Simulation summary

Task: estimate the r2SCAN meta-GGA result for trigonal AlGeP (P3m1, no. 156).
Answer: formation energy -0.43 eV/atom

Task: estimate the r2SCAN meta-GGA result for tetragonal strontium cerium niobium nitride Sr<sub>2</sub>CeNb<sub>2</sub>N<sub>6</sub> (I4/mmm, no. 139).
Answer: net magnetic moment 0.00 μB/atom

Task: estimate the r²SCAN+rVV10 result for monoclinic strontium fluoroberyllate (P2<sub>1</sub>/c, no. 14).
Answer: net magnetic moment 0.00 μB/atom

Task: estimate the a study of an altermagnet's splitting in HSE06 (with r²SCAN+U's k-mesh correction) result for rhombohedral chromium(III) fluoride (R-3c, no. 167) (remark: from a coarse k-mesh).
Answer: mean altermagnetic splitting in HSE06 0.017 eV

Task: estimate the diffusion Monte Carlo on cohesion (with LDA's fixed nodes) result for triclinic strontium aluminum nitride Sr<sub>3</sub>Al<sub>3</sub>N<sub>5</sub> (P-1, no. 2).
Answer: cohesive energy by diffusion Monte Carlo 4.871 eV per atom

Q: What does HSE06 hybrid DFT give for monoclinic TiPN<sub>3</sub> (C2/c, no. 15)?
A: The calculated band gap is 1.66 eV.

Task: estimate the r2SCAN meta-GGA result for an orthorhombic diniobium carbide(101) slab (Pnma, no. 62).
Answer: work function 3.63 eV

Q: What does G0W0 from r²SCAN, with spin-orbit coupling where it matters, at 300 K give for rhombohedral InSiTe<sub>3</sub> (R-3, no. 148) (start: r²SCAN, carriers: electrons)?
A: The density-of-states mass of the electrons by G0W0 is 1.37 mₑ.

Q: What does r²SCAN+rVV10 give for NdFeSi3 (I4mm)?
A: The density is 5.79 g/cm³, the energy above competing phases is 54 meV/atom and the states at Fermi level is 0.38 per eV per atom.

Q: What does r2SCAN meta-GGA give for LiLaO2 (P21/c)?
A: The volume is 13.1 Å³/atom.

Q: What does r2SCAN meta-GGA give for an orthorhombic Hf-Ta-Ga compound Hf<sub>3</sub>TaGa<sub>2</sub>(101) slab (Fmm2, no. 42)?
A: The surface energy is 2.21 J/m2.

Q: What does r2SCAN meta-GGA give for a hexagonal vanadium ruthenium nitride V<sub>2</sub>RuN(20-21) slab (P6<sub>3</sub>/mmc, no. 194)?
A: The surface energy is 2.43 J/m2.

Task: estimate the HSE06, with r²SCAN's spin-orbit correction result for monoclinic Ag<sub>2</sub>TeS<sub>3</sub> (Cc, no. 9).
Answer: calculated band gap in the cell 1.93 eV

Task: estimate the r2SCAN meta-GGA result for an orthorhombic V-Co compound V<sub>5</sub>Co(010) slab (Cmmm, no. 65).
Answer: surface energy 2.61 J/m2

Q: What does DD-r²SCANH with spin-orbit coupling give for cubic scandium gallium oxide ScGaO<sub>3</sub> (Pm-3m, no. 221)?
A: The excess of the least direct gap over the band gap by DD-r2SCANH is 0.81 eV.

Task: estimate the r²SCAN, from the Fermi surface result for orthorhombic Gd-Pd-Zn compound Gd<sub>3</sub>Pd<sub>4</sub>Zn<sub>4</sub> (Immm, no. 71).
Answer: mean plasma frequency 3.51 eV

Task: estimate the r2SCAN meta-GGA result for ScTiN2 (R-3m).
Answer: formation energy -2.06 eV/atom

Task: estimate the r2SCAN meta-GGA result for a trigonal Cd<sub>5</sub>TeSe<sub>4</sub>(11-20) slab (P3m1, no. 156).
Answer: surface energy 0.28 J/m2

Task: estimate the r2SCAN meta-GGA result for a hexagonal calcium iridium oxide Ca<sub>5</sub>Ir<sub>3</sub>O<sub>12</sub>(10-10) slab (P-62m, no. 189).
Answer: surface energy 0.97 J/m2

Task: estimate the r2SCAN meta-GGA result for tetragonal Sc-Mg-Cd compound Sc<sub>3</sub>MgCd<sub>4</sub> (I4/mmm, no. 139).
Answer: density 5.92 g/cm³, energy above competing phases -1 meV/atom, cohesive energy 2.56 eV/atom and states at Fermi level 0.43 per eV per atom

Q: What does PBEsol+DMFT at 600 K with a fixed double counting give for Fe4CoAl (P3m1) (double counting: fixed, bands: pbesol, kelvin: 600)?
A: The magnetic ions' share of the states at the poorer edge of the gap by DMFT, taken as 0 if there is no gap or a wide band sets it is 0.00 % and the mean lasting moment of the Fe atoms by DMFT is 1.79 μB.

Q: What does r²SCAN+rVV10 give for an orthorhombic C<sub>4</sub>N<sub>4</sub>Te(001) slab (P2<sub>1</sub>2<sub>1</sub>2<sub>1</sub>, no. 19)?
A: The ionization energy is 7.26 eV.

Task: estimate the r2SCAN meta-GGA result for the (210) surface of A15 Mo3Sn (Pm-3n).
Answer: surface energy 2.35 J/m2

Task: estimate the r2SCAN meta-GGA result for hexagonal vanadium digermanide (P6<sub>2</sub>22, no. 180).
Answer: density 7.52 g/cm³, energy above competing phases 95 meV/atom, cohesive energy 4.27 eV/atom and states at Fermi level 0.38 per eV per atom

Task: estimate the r2SCAN meta-GGA result for hexagonal Sr-Pd-Zn compound SrPd<sub>3</sub>Zn<sub>2</sub> (P6/mmm, no. 191).
Answer: bulk modulus 104 GPa

Task: estimate the LAK result for trigonal strontium beryllium phosphide SrBe<sub>2</sub>P<sub>2</sub> (P-3m1, no. 164).
Answer: density 3.15 g/cm³ and energy above competing phases 32 meV/atom

Q: What does r2SCAN meta-GGA give for the (2-1-16) surface of akimotoite (MgSiO3) (R-3)?
A: The surface energy is 1.34 J/m2.

Q: What does r2SCAN meta-GGA give for Hf3ZrN4 (P63/mmc)?
A: The calculated band gap is 0.00 eV.

Task: estimate the r²SCAN+rVV10 result for monoclinic AsTeBr (C2/m, no. 12).
Answer: volume 28.6 Å³/atom

Task: estimate the r²SCAN+rVV10 result for rhombohedral calcium tin selenide CaSnSe<sub>2</sub> (R-3m, no. 166).
Answer: volume 26.8 Å³/atom

Q: What does r2SCAN meta-GGA give for trigonal scandium aluminum fluoride ScAl<sub>2</sub>F<sub>9</sub> (P-3m1, no. 164)?
A: The formation energy is -3.99 eV/atom.

Q: What does r²SCAN+rVV10 give for orthorhombic sodium octahydrotriborate (Pmn2<sub>1</sub>, no. 31)?
A: The net magnetic moment is 0.00 μB/atom.